formula & system & functional & remark & shortest d(C–C) [Å] & shortest C–W nearest-neighbor distance [Å] & shortest C–Ru nearest-neighbor distance [Å] & shortest d(W–W) [Å] & shortest W–Ru nearest-neighbor distance [Å] & shortest d(Ru–Ru) [Å] \\
\hline
amorphous Ru72W18C10 & melt-quenched & PBEsol & one sample is partly crystalline; a learned potential made the glass & 2.43 & 2.01 & 1.95 & 2.51 & 2.41 & 2.41 \\